PBEsol run on Ba1 S3 V1 (Cmc2_1, no. 36) finished: formation energy per atom = -1.48 eV atom⁻¹